DFT results

Li2Nb2Rh2TlIn (P-4m2, No. 115), start: r²SCAN; G0W0 from r²SCAN; smallest direct energy gap from single-shot GW with r²SCAN orbitals and eigenvalues 1.23 eV; difference between the direct and fundamental band gaps (G0W0 from r2SCAN) 0.33 eV
Na2CdSiO4 (Pc, No. 7), carriers: electrons; HSE; HSE06 electron effective mass along the lightest direction 0.44 mₑ; effective mass m* of electrons along the axis of largest mass from the HSE06 hybrid functional 0.47 mₑ; m*_DOS,e (HSE06) 0.45 mₑ; assured electron density-of-states effective mass (HSE06) 0.45 mₑ; HSE06 Fermi surface complexity factor for electrons 1; assured electron complexity factor (HSE06) 1
AgHg2AlTe4 (I-42m, No. 121), start: r²SCAN, carriers: electrons; G0W0 from r²SCAN; G₀W₀ conduction-band effective mass in the light-mass direction 0.07 mₑ; maximum eigenvalue of the G0W0 electron effective mass tensor 0.08 mₑ; assured conduction-band density of states effective mass in the G0W0 approximation 0.07 mₑ; G0W0 Fermi surface complexity factor for electrons 0.9; assured electron complexity factor (G0W0) 0.9
Sn2GeTe3 (P3m1, No. 156); r²SCAN; bulk modulus 30 GPa
Mg3HgSe4 (P-43m), (310) surface; r²SCAN+rVV10 (remark: perhaps lowered by a distortion); surface formation energy 0.64 J m⁻²
1T-NbS2(0001); r²SCAN+rVV10; surface formation energy 0.21 J m⁻²
LiTa2N3 (P63/mcm, No. 193); r²SCAN; volume 10.1 A^3/atom
Mg4HgTe5 (P63mc, No. 186); r²SCAN+rVV10; volume 33.7 A^3/atom
MgAlVO4 (Imma, No. 74); r²SCAN+U; theoretical density 3.90 g cm⁻³; E_hull (compound itself excluded from the hull) 18 meV atom⁻¹
CsIn3F6 (Fm-3m, No. 225); r²SCAN+rVV10; magnetic moment per atom 0.00 μB/atom
LiCa5Mg9P9S (P3m1), gap: G0W0, wavelength: 589, thickness: 500; r²SCAN with independent particles and G0W0's gap; polarization anisotropy of the absorption onset 0.01 eV; linear absorption coefficient at a wavelength of 589 nm 0.00 per μm; theoretical maximum solar cell efficiency for a film 500 nm thick 0.3 %; electronic contribution to the relative permittivity at the independent-particle level 6.10
TaVP4 (C2/m, No. 12); r²SCAN; E_form -0.68 eV atom⁻¹
ZnTa2O6 (Pbcn), (130) surface; r²SCAN; surface formation energy 1.21 J m⁻²
Mg6Au3Sn(110) (P4/mmm, No. 123); GGA-PBEsol; vacuum work function 4.04 eV
LiY2Mg2AlB12 (Pmc21, No. 26); r²SCAN; shear modulus 153 GPa; elastic modulus 351 GPa
Sc2Os3Ge (R-3m, No. 166); r²SCAN (remark: the magnetic order is undecided); magnetic moment per atom 0.23 μB/atom
GeV2O4 (Fd-3m, No. 227); r²SCAN+U; magnetic moment per atom 0.00 μB/atom
Ta5Se8 (C2/m, No. 12); r²SCAN+rVV10; theoretical density 9.38 g cm⁻³; E_hull (compound itself excluded from the hull) 43 meV atom⁻¹; cohesive energy 5.74 eV atom⁻¹; density of states at the Fermi level 0.24 per eV per atom
MgHg2In6P5S4 (I-4m2); r²SCAN+rVV10, with independent particles; film extinction coefficient at 193 nm 2.08; real part of the film's complex refractive index at 193 nm 1.72; thickness for OD 3 at 193 nm 52 nm
Ce3MnC3 (Cmcm, No. 63); r²SCAN; largest local moment 1.61 Bohr magnetons; magnetic polarization J 0.00 T; magnitude of the spin polarization at the Fermi level 0.00 %; magnetic energy difference ΔE = E_other − EFM (lowest-energy other order) -13 meV per magnetic atom
Sn4As3Se(100) (I4/mmm, No. 139); r²SCAN; surface formation energy 0.33 J m⁻²
KNa3InGa3BiSb15 (Pm, No. 6); HSE; calculated VBM–CBM gap 0.64 eV
MgInIrS4 (Imma, No. 74), temperature: 300, mass of: In, mass: 45.0; Boltzmann equation in PET-MAD, on a structure that the potential relaxed and DFT didn't, with In's mass set to 45; mean phonon thermal conductivity at 300 K from ML-potential Boltzmann transport with mass substitution on one element 10.50 W/(m K); κL along the highest-κL direction with one element's mass modified (BTE, MLIP, 300 K) 12.24 W/(m K); phonon thermal conductivity κph in the lowest-κ direction at 300 K, from the Boltzmann equation with an ML potential and a modified mass for one element 9.15 W/(m K); ratio of κph along the most conductive direction to that along the least conductive at 300 K with one element assigned a different mass (Boltzmann transport, ML force field) 1.34; directionally averaged lattice thermal conductivity of the isotopically pure crystal at 300 K from the Boltzmann transport equation using a machine-learned interatomic potential, with a modified mass for one element 10.56 W/(m K); mean relative phonon linewidth at 300 K (BTE, machine-learning potential, one element's mass changed) 1.06 %
Lu5AlTeO12 (C2, No. 5); HSE; calculated VBM–CBM gap 4.69 eV